Calculated properties

| Crystal | System | Functional | Remark | Energy relative to the wurtzite phase [meV per formula unit] |
|---|---|---|---|---|
| rock-salt GaN co-doped with 25 at.% Mg and 8.33 at.% W (cation basis) | σ = 0, single SQS configuration, Ga$_{32}$Mg$_{12}$W$_4$N$_{48}$ | LDA | the same calculation in r2SCAN+rVV10 missed its lab check | 359.8 |